First-principles data

Pbcn Mo2C(010) on C2/m ZnV2O6(001) by r2SCAN+rVV10 => shortest interatomic distance across the interface 2.05 angstrom, interface dipole potential step ΔV -0.452 eV
δ-NbN(100) grown on SrN2O6(100) by r2SCAN+rVV10 => shortest interatomic distance across the interface 1.74 angstrom, interface dipole potential step ΔV -1.40 eV
scandium monosilicide (001) grown on calcium fluoride (111), coincidence cell 3 by r2SCAN+rVV10 => shortest interatomic distance across the interface 2.10 angstrom, interface dipole potential step ΔV 1.13 eV
Cu3Al(021) grown on hexagonal silicon nitride (10-10) by r2SCAN+rVV10 => shortest interatomic distance across the interface 1.90 angstrom, interface dipole potential step ΔV -0.580 eV
Im-3m Na(110) on Pnma TaVO5(100) by r2SCAN+rVV10 => shortest interatomic distance across the interface 2.19 angstrom, interface dipole potential step ΔV -3.06 eV
aluminum(100) grown on zinc germanium arsenide (100), coincidence cell 2 by r2SCAN+rVV10 => shortest interatomic distance across the interface 2.54 angstrom, interface dipole potential step ΔV 0.0571 eV
P6/mmm YCo5(10-10) on Fd-3m Si(100) by r2SCAN+rVV10 => shortest interatomic distance across the interface 2.19 angstrom, interface dipole potential step ΔV -0.223 eV
TbZn(111) grown on molybdenum diselenide (0001) by r2SCAN+rVV10 => shortest interatomic distance across the interface 2.80 angstrom, interface dipole potential step ΔV -1.79 eV